Compound & Space group & Case & Functional & Remark & Result & experiment \\
\hline
tetragonal SrTiO$_{3}$ & - & (100) facet, 5.6-Å-thick slab & DFT-PBE & - & CBM depth below vacuum 2.40 eV & SrTiO3 (perovskite, Pm-3m): electron affinity = 4.1 eV \\
In$_{3}$Al$_{2}$P$_{5}$ & Imm2, #44 & - & DFT-PBE & - & directionally averaged hole effective mass (harmonic mean) 0.421 m0 & - \\
Mn$_{2}$OS & R$\bar{3}$m, #166 & neutral missing Mn atom (V$_{Mn}$), 28-site supercell & DFT-PBEsol & not the ground state & DOS near E$_{F}$ (about ±0.4 eV) 0.545 states/eV per atom; spin polarization near the Fermi level -3.07 %; total spin moment m$_{s}$ of the cell 52.68 μ_B; maximum spin magnetic moment on a single atom 3.870 μ_B & - \\
YF$_{3}$ & Pm$\bar{3}$m, #221 & In-for-Y substitution (In$_{Y}$), substituted fraction x = 1/8 & PBE0@PBE & - & computed widest gap in the density of states around E$_{F}$ 9.180 eV; computed energy gap between occupied and unoccupied states 9.180 eV & - \\
ZnI2O6 & P3 & neutral Li interstitial, 27-atom cell & PBE+D3(BJ) & - & maximum host-atom displacement Δr$_{max}$ 1.994 angstrom & - \\
HgZn$_{4}$Se$_{3}$Te$_{2}$ & R3m, #160 & - & PET-OMAD-S (machine-learned potential) & - & G$_{H}$ 21.25 GPa; Young's modulus (Voigt–Reuss–Hill average) 56.16 GPa; elastic modulus C$_{11}$ 81.24 GPa; elastic modulus C$_{12}$ 35.96 GPa; elastic modulus C$_{13}$ 34.62 GPa; elastic modulus C$_{33}$ 101.9 GPa & - \\
Fe$_{2}$PtNi$_{9}$ & P$\bar{3}$m1, #164 & (0001) facet, 18.6-Å-thick slab & DFT-r2SCAN & - & DOS near E$_{F}$ (about ±0.2 eV) 0.701 states/eV per atom; spin polarization near the Fermi level -60.66 %; maximum spin magnetic moment on a single atom 3.344 μ_B & - \\
hexagonal diamond Si & - & neutral Si self-interstitial (Si$_{i}$), 36-atom supercell, referenced to the pure elements & DFT-PBEsol & - & formation enthalpy 2.85 eV & - \\
rutile ZnF2 & P42/mnm & - & DFT-PBEsol & - & a-axis lattice constant 4.718 angstrom; lattice constant c 3.129 angstrom; density ρ 4.928 g cm⁻³; nearest-neighbor distance averaged over all atoms 2.027 angstrom; minimum interatomic distance 2.027 angstrom & a = 4.7, c = 3.13 Å (rutile), density = 4.84 g/cm³ (tetragonal) \\
SnPb$_{2}$Mg$_{3}$Se$_{6}$ & C2/m, #12 & (010) facet, 18.5-Å-thick slab & revTPSS & - & IP 4.00 eV & - \\
cubic InN & - & (110) facet, 14.3-Å-thick slab & r²SCAN+rVV10 & - & IP 5.39 eV & - \\
In$_{5}$GaTe$_{3}$Se$_{3}$ & - & freestanding sheet & DFT-r2SCAN & - & a-axis lattice constant 7.180 angstrom; cell length b 12.39 angstrom; nearest-neighbor distance averaged over all atoms 2.645 angstrom; vertical distance between the top and bottom atoms 5.587 angstrom; average bond length from In to its 4 closest atoms 2.758 angstrom & - \\